First-principles data

[r²SCAN] SnP4O11 in P-1: avg. Bader vol. (Sn) = 23.7 Å^3, avg. Bader vol. (P) = 3.0 Å^3, avg. Bader vol. (O) = 17.1 Å^3